Compound  Symmetry  Case  Functional  Remark  Result  experiment
Sc<sub>2</sub>TaNbO<sub>8</sub>  P2  -  PBEsol  -  unit-cell parameter a 4.808 Å; unit-cell parameter b 5.673 Å; c 5.091 Å; ρ 5.883 g/cm^3; mean nearest-neighbour (NN) spacing 1.948 Å; interaxial angle β in the conventional cell 91.31 deg  -
MoS<sub>2</sub>  -  two-dimensional structure  PBE  -  unit-cell parameter a 3.179 Å; unit-cell parameter b 5.721 Å; mean nearest-neighbour (NN) spacing 2.418 Å; separation of the outermost nuclei along the surface normal 3.466 Å; minimum distance from Mo to its nearest neighbors 2.389 Å; maximum distance from Mo to its first-shell neighbors 2.772 Å  -
Ni  -  -  LDA  -  unit-cell parameter a 3.423 Å; ρ 9.718 g/cm^3; mean nearest-neighbour (NN) spacing 2.421 Å  a = 3.52 Å, density 8.902 g/cm³ (at STP)
Ba<sub>2</sub>SnTiO<sub>6</sub>  Amm2  +0.5% biaxial strain in the (001) plane  PBEsol  -  unit-cell parameter a 8.088 Å; unit-cell parameter b 5.809 Å; c 5.788 Å; ρ 6.560 g/cm^3; mean nearest-neighbour (NN) spacing 2.125 Å; minimum distance from Ti to its nearest neighbors 1.853 Å  -
Hf<sub>4</sub>AgZnAl<sub>6</sub>  C2/m  -  PBEsol  -  unit-cell parameter a 8.957 Å; unit-cell parameter b 5.272 Å; c 9.137 Å; ρ 8.584 g/cm^3; mean nearest-neighbour (NN) spacing 2.744 Å; interaxial angle β in the conventional cell 109.8 deg  -
Co2GeSi  P21  -  r2SCAN  -  unit-cell parameter a 4.477 Å; unit-cell parameter b 4.478 Å; c 4.490 Å; ρ 8.065 g/cm^3; mean nearest-neighbour (NN) spacing 2.319 Å; interaxial angle β in the conventional cell 90.55 deg  -
Rb<sub>2</sub>KMn<sub>3</sub>F<sub>9</sub>  P6<sub>3</sub>/mmc  -  PBE+U  -  unit-cell parameter a 6.145 Å; c 15.14 Å  -
TlCoZrF7  Cmcm  -  PBE+U  -  unit-cell parameter a 6.608 Å; unit-cell parameter b 11.00 Å; c 8.298 Å  -
BaCaMn2O6  P4/mmm  +0.5% biaxial strain in the (001) plane  PBE  not the ground state  unit-cell parameter a 5.508 Å; c 3.823 Å; ρ 5.489 g/cm^3; mean nearest-neighbour (NN) spacing 2.086 Å; minimum distance from Ba to its nearest neighbors 2.754 Å; maximum distance from Ba to its first-shell neighbors 2.792 Å  -
KLaSn<sub>2</sub>O<sub>6</sub>  P4/mmm  at 10 GPa  r2SCAN  -  unit-cell parameter a 3.982 Å; c 8.036 Å; ρ 6.666 g/cm^3; mean nearest-neighbour (NN) spacing 2.147 Å; minimum distance from K to its nearest neighbors 2.815 Å; maximum distance from K to its first-shell neighbors 3.001 Å  -
Al<sub>7</sub>Ga<sub>2</sub>P<sub>3</sub>As<sub>6</sub>  Cm  -3% uniaxial strain along [100]  PBEsol  -  unit-cell parameter a 6.658 Å; unit-cell parameter b 12.02 Å; c 9.756 Å; ρ 3.704 g/cm^3; mean nearest-neighbour (NN) spacing 2.391 Å; minimum distance from As to its nearest neighbors 2.415 Å  -
TiVO<sub>3</sub>  R-3  -  PBE  -  unit-cell parameter a 5.052 Å; c 14.05 Å; ρ 4.708 g/cm^3; mean nearest-neighbour (NN) spacing 1.961 Å  -
Bi  P4/nmm  -  PBEsol  -  unit-cell parameter a 4.544 Å; c 3.229 Å; ρ 10.41 g/cm^3; mean nearest-neighbour (NN) spacing 3.226 Å  Bi (phase not stated): density 9.8 g/cm³ (solid phase)
SnPtSe<sub>4</sub>  P2/c  -2.4% uniaxial strain along [010]  rev-vdW-DF2  -  unit-cell parameter a 5.925 Å; unit-cell parameter b 7.457 Å; c 6.577 Å; ρ 7.224 g/cm^3; mean nearest-neighbour (NN) spacing 2.558 Å; minimum distance from Sn to its nearest neighbors 2.700 Å  -
ErHfC4  Pmmm  +0.5% biaxial strain in the (010) plane  PBEsol  -  unit-cell parameter a 2.719 Å; unit-cell parameter b 3.619 Å; c 6.166 Å; ρ 10.78 g/cm^3; mean nearest-neighbour (NN) spacing 1.889 Å; minimum distance from Hf to its nearest neighbors 2.382 Å  -
Zn<sub>2</sub>AsF  R3m  at 10 GPa  PBEsol  -  unit-cell parameter a 4.129 Å; c 11.37 Å; ρ 6.666 g/cm^3; mean nearest-neighbour (NN) spacing 2.181 Å  -